| crystal | space group | method | remark | ΔH_f [eV per atom] |
|---|---|---|---|---|
| Ti3Pd | Pm-3n | SCAN | doubtful: it includes the strain energy of another functional's geometry | -0.4 |